Calculated properties

AsSbSTe₂, sheet | HSE03 | calculated electronic band gap: 1.17 eV
cubic perovskite TlMnF₃, +1.5% [001] uniaxial strain | PBE | calculated electronic band gap: 1.90 eV
Ag₃TaSe₂Te₂ (Cmm2, orthorhombic) | HSE03 | calculated electronic band gap: 1.80 eV
MgSiO₃ (R32, rhombohedral) | PBE0@PBE | calculated electronic band gap: 7.84 eV [observed: MgSiO3 (enstatite, Pbca): band gap = 8.8 eV (300 K, normal-incidence specular reflectance)]
TaNbO5 (Pm) | rSCAN | calculated electronic band gap: 2.11 eV
Ti₃NbB₄ (Pm, monoclinic), -3.6% biaxial strain in (010), no Poisson relaxation | PBE | calculated electronic band gap: 0.00 eV
perovskite-type Mn₄C (Pm3̄m, cubic), -3% biaxial strain parallel to (111) | TPSS (remark: doubtful) | calculated electronic band gap: 0.00 eV
zinc-blende CdTe (F-43m), +3.6% uniaxial strain along [001] | rSCAN | calculated electronic band gap: 1.01 eV [observed: unstrained CdTe (F-43m): band gap = 1.45 eV (298 K)]